First-principles data

Calculations on orthorhombic ordered Zr0.5Ti0.5Si (Cmmm, #65) with r²SCAN yield an average DOS within approximately ±0.2 eV of the Fermi level of 0.516 states/eV per atom.
With r²SCAN, we obtain for monoclinic Ni3Cu3Sn2 (Pm, #6) (+1% uniaxial strain along [100]) an average DOS within approximately ±0.2 eV of the Fermi level of 0.473 states/eV per atom, an energy relative to the unstrained structure of 0.468 meV atom⁻¹ and an axial stress under uniaxial loading (tensile positive) of 1.111 GPa.
With PBE+D3(BJ), we obtain for rhombohedral InCu3O2 (R-3m, #166) (+1.6% biaxial strain in the (0001) plane) an average DOS within approximately ±0.2 eV of the Fermi level of 0.062 states/eV per atom.
Calculations on tetragonal Sr2TiMoO6 (I4/m, #87) with vdW-DF2 yield an average DOS within approximately ±0.2 eV of the Fermi level of 0.405 states/eV per atom and a largest on-site spin moment of 0.000 μB.
With PBE, we obtain for TaWCN (Pmm2) (+2% biaxial strain in the (001) plane) an average DOS within approximately ±0.2 eV of the Fermi level of 0.067 states/eV per atom.
Calculations on hexagonal LaY (P-6m2, #187) with LDA yield an average DOS within approximately ±0.2 eV of the Fermi level of 1.688 states/eV per atom and an avg. Fermi velocity v_F of 2.981 10⁵ m/s.
Calculations on monoclinic ordered TiGe0.5Si1.5 (C2, #5) (-3% biaxial strain in the (001) plane) with PBE yield an average DOS within approximately ±0.2 eV of the Fermi level of 0.373 states/eV per atom.
With PBE, we obtain for Ti2NBr (P-6m2) (-1% biaxial strain in the (0001) plane) an average DOS within approximately ±0.2 eV of the Fermi level of 0.635 states/eV per atom, an avg. Fermi velocity v_F of 2.822 10⁵ m/s, an energy relative to the unstrained structure of 2.945 meV atom⁻¹ and a mean biaxial stress (tension positive) of -3.447 GPa.
With optB86b-vdW, we obtain for Li2IrGa (F-43m) an average DOS within approximately ±0.2 eV of the Fermi level of 0.292 states/eV per atom and an avg. Fermi velocity v_F of 8.158 10⁵ m/s.
Calculations on monoclinic Si2CGe (Cm, #8) (+2% biaxial strain in the (010) plane) with PBEsol (remark: doubtful: the k-mesh, or the interpolation on it, may be too coarse) yield an average DOS within approximately ±0.2 eV of the Fermi level of 0.167 states/eV per atom.
Calculations on cubic MoSi (P2_13, #198) with PBE yield an average DOS within approximately ±0.2 eV of the Fermi level of 0.692 states/eV per atom.
Calculations on trigonal Ga2AlNAs2 (P3m1, #156) with TPSS yield an average DOS within approximately ±0.2 eV of the Fermi level of 0.101 states/eV per atom.